First-principles data

| Crystal | Symmetry | System | Theory | Remark | Substitution energy [eV] |
|---|---|---|---|---|---|
| Ga7P6As | R3m | Si substituting for Ga (site 6 of 7), 1 in 21 | PBEsol+D3(BJ) | doubtful: it includes the strain energy of another functional's geometry | 1.32 |
| AlB2P3 | P3m1 | Se_P defect (site 4 of 6), sublattice concentration 1/18 | r2SCAN | - | 0.92 |
| dihafnium silicide (Hf2Si) | I4/mcm | Al_Si defect, sublattice concentration 1/8 | PBEsol | - | 1.56 |
| Pt3Ge2 | Cmcm | Sn_Ge defect (7-fold site), sublattice concentration 1/12 | MACE-MPA-0 (machine-learned potential) | - | 0.21 |